Calculated properties

formula	symmetry	system	method	remark	γ_surf [J/m²]	experiment
SnGeO₄	I4₁md, no. 109	(110) surface plane, thickness t = 9.4 Å	DFT (LDA)	doubtful: it includes the strain energy of another functional's geometry	1.34	-
sodium borohydride	P4₂/nmc, no. 137	(001) surface plane, thickness t = 14.5 Å	PET-OMat-S (machine-learned potential)	-	0.12	-
Hf₃Sb	P6₃/mmc, no. 194	(0001) surface plane, thickness t = 10.3 Å	DFT (PBE)	-	1.11	-
YSc4N5	C2/m	(100) surface, 4.6 Å film	DFT (PBEsol)	-	3.34	-
Li4Cl3Br	R-3m	(11-20) surface, 7.4 Å film	PET-OMat-S (machine-learned potential)	-	0.24	-
Sc4AlN5	C2/m	(100) surface, 9.0 Å film	DFT (PBEsol)	-	3.59	-
2H delafossite copper gallium oxide	-	(112̄0) surface plane, thickness t = 7.6 Å	PET-OMAD-S (machine-learned potential)	-	1.07	-
α-quartz silica	P3₂21, no. 154	(0001) surface plane, thickness t = 7.3 Å	PBE+D3(BJ)	doubtful: it includes the strain energy of another functional's geometry	2.37	SiO2 (quartz, P3121): mean surface energy = 0.78 J/m² (powder)
ZrRuN₂	R3̄m, no. 166	(112̄0) surface plane, thickness t = 9.9 Å	rev-vdW-DF2	doubtful: it includes the strain energy of another functional's geometry	3.15	-
RuNi	R3̄m, no. 166	(101̄0) surface plane, thickness t = 3.8 Å	PW91	doubtful: it includes the strain energy of another functional's geometry	2.73	-
wurtzite zinc selenide	P6₃mc, no. 186	(101̄0) surface plane, thickness t = 13.8 Å	WC	doubtful: it includes the strain energy of another functional's geometry	0.43	ZnSe (F-43m): surface energy = 0.6 J/m² ((110) face, fracture energy, fracture experiments)
LiBeAs	P4/nmm, no. 129	(100) surface plane, thickness t = 7.5 Å	DFT (PBEsol)	-	0.71	-